Simulation summary

## acid dissociation [ZrCl2(OH)2(H2O)2] ⇌ [ZrCl2(OH)3(H2O)]⁻ + H⁺ in water
ωB97M-V/SMD//B3LYP-D4 with 12 explicit outer waters results
remark: this method missed its lab check; the method's mean absolute error on like measurements is 1.6 log units
acidity constant pK_a at 25 °C: 3.1
standard reaction free energy ΔG° at 25 °C: 17.6 kJ mol⁻¹

## aqueous-phase deprotonation step [Al(OH)3(H2O)2] → [Al(OH)4]⁻ + H2O + H⁺
ωB97M-V/SMD//B3LYP-D4 with no outer waters and a literature proton hydration energy results
remark: this method missed its lab check; the method's mean absolute error on like measurements is 4.1 log units
acidity constant pK_a at 25 °C: 0.8
standard reaction free energy ΔG° at 25 °C: 4.7 kJ mol⁻¹

## reaction [VO2F2]⁻ + H2O ⇌ [VO2F2(OH)]²⁻ + H⁺ in aqueous solution
ωB97M-V/SMD//B3LYP-D4 with 12 explicit outer waters plus a DLPNO-CCSD(T) correction found without them results
remark: the same calculation in ωB97M-V/SMD missed its lab check; the method's mean absolute error on like measurements is 1.9 log units; a large T1 diagnostic
acidity constant pK_a at 25 °C: 8.0

## the aqueous equilibrium [GaF(H2O)5]²⁺ ⇌ [GaF(OH)(H2O)4]⁺ + H⁺
r²SCAN-D4/SMD//B3LYP-D4 with no outer waters and a literature proton hydration energy results
remark: the same calculation in ωB97M-V/SMD missed its lab check; the method's mean absolute error on like measurements is 4.0 log units
acidity constant pK_a at 25 °C: -1.5

## acid dissociation [WO2(C3H3O4)(OH)(H2O)] ⇌ [WO2(C3H2O4)(OH)(H2O)]⁻ + H⁺ in water, ligand, in any protonation state: malonate
ωB97M-V/C-PCM//B3LYP-D4 with no outer waters and a literature proton hydration energy results
remark: the same calculation in ωB97M-V/SMD missed its lab check
acidity constant pK_a at 25 °C: -4.6

## reaction [Ru(NH3)4(H2O)2]³⁺ ⇌ [Ru(NH3)4(OH)(H2O)]²⁺ + H⁺ in aqueous solution
r²SCAN-D4/SMD//B3LYP-D4 with no outer waters and a literature proton hydration energy results
remark: the same calculation in ωB97M-V/SMD missed its lab check; the method's mean absolute error on like measurements is 4.0 log units
acidity constant pK_a at 25 °C: -1.3

## acid dissociation equilibrium C4H7NO4 ⇌ H⁺ + C4H6NO4⁻ in aqueous solution, ligand, in any protonation state: L-aspartate
ωB97M-V/SMD//B3LYP-D4 with 12 explicit outer waters plus a DLPNO-CCSD(T) correction found without them results
remark: the method's mean absolute error on like measurements is 1.0 log units
acidity constant pK_a at 25 °C: 4.4

## the aqueous equilibrium [CrF(H2O)5]²⁺ ⇌ [CrF(OH)(H2O)4]⁺ + H⁺
PBE0-D3(BJ)/SMD//B3LYP-D4 with no outer waters and a literature proton hydration energy results
remark: the same calculation in ωB97M-V/SMD missed its lab check; the method's mean absolute error on like measurements is 4.1 log units
acidity constant pK_a at 25 °C: 1.9

## the aqueous equilibrium [Cu(NH2OH)(H2O)5]²⁺ ⇌ [Cu(NH2OH)(OH)(H2O)3]⁺ + H2O + H⁺, ligand, in any protonation state: hydroxylamine
ωB97M-V/SMD//B3LYP-D4 with no outer waters and a literature proton hydration energy results
remark: this method missed its lab check; the method's mean absolute error on like measurements is 4.1 log units
acidity constant pK_a at 25 °C: 2.4
standard reaction free energy ΔG° at 25 °C: 13.6 kJ mol⁻¹

## the aqueous equilibrium [Zn(C6H5O2)(H2O)4]⁺ ⇌ [Zn(C6H4O2)(H2O)4] + H⁺, ligand, in any protonation state: catecholate
DLPNO-CCSD(T)/CBS//B3LYP-D4 plus ωB97M-V/SMD solvation with no outer waters and a literature proton hydration energy results
remark: the same calculation in ωB97M-V/SMD missed its lab check; the method's mean absolute error on like measurements is 4.4 log units
acidity constant pK_a at 25 °C: 7.6

## acid dissociation [BF2(OH)2]⁻ ⇌ [BOF2(OH)]²⁻ + H⁺ in aqueous solution
ωB97M-V/SMD//B3LYP-D4 with 12 explicit outer waters results
remark: this method missed its lab check; the method's mean absolute error on like measurements is 1.6 log units
acidity constant pK_a at 25 °C: 17.2
standard reaction free energy ΔG° at 25 °C: 98.3 kJ mol⁻¹

## acid dissociation equilibrium HCN ⇌ H⁺ + CN⁻ in aqueous solution, ligand, in any protonation state: cyanide
PBE0-D3(BJ)/SMD//B3LYP-D4 with no outer waters and a literature proton hydration energy results
remark: the same calculation in ωB97M-V/SMD missed its lab check; the method's mean absolute error on like measurements is 3.8 log units
acidity constant pK_a at 25 °C: 13.5